DFT results

Task: estimate the PET-OMat-S (machine-learned potential) result for Al5N2As3 (space group I-4m2).
Answer: C44 55.55 GPa, ν (Hill average) 0.264, Vickers hardness predicted by an empirical model 8.418 GPa, longitudinal sound velocity v_l (polycrystalline) 6.811 km s⁻¹, transverse sound velocity v_t of the polycrystalline aggregate 3.857 km s⁻¹ and Θ_D (elastic) 494.9 K